When the reaction O-H* + SiMe2(NMe2)2 → O-SiMe2(NMe2)* + HNMe2 (SiMe2(NMe2)2 = bis(dimethylamino)dimethylsilane) on methylated amorphous SiO₂ with 2.8 Si-CH₃/nm² and 1.4 OH/nm² (model of SiOCH) (1.45 nm² periodic slab, gas held at 10 Pa) is calculated with transition-state theory on rev-vdW-DF2//r2SCAN+rVV10 (remark: this method missed its lab check on sticking probabilities; one patch of a glass that a learned potential made; the slab may have a lower form), the Arrhenius activation energy of the reaction from the adsorbed state (250 °C) is 0.64 eV, the log10 of the rate constant of the reaction from the adsorbed state in s⁻¹ (250 °C) is 4.9, the log10 of the reverse rate constant in s⁻¹ (250 °C) is 0.1 and the log10 of the reaction probability per collision (250 °C) is -5.9.